{"compound": "In3Pt7", "space_group": "No. 12", "system": "under uniaxial strain of +1.6% in the [010] direction", "method": "r2SCAN", "volume [A^3/atom]": 16.6}
{"compound": "Ba2Cd4GeO14Si3", "space_group": "No. 6", "method": "PBEsol", "volume [A^3/atom]": 16.0}
{"compound": "SnCN2", "space_group": "R-3m", "method": "r2SCAN", "volume [A^3/atom]": 16.2}
{"compound": "CoCuRu2W4", "space_group": "No. 38", "method": "MACE-MPA-0 (machine-learned potential)", "volume [A^3/atom]": 14.3}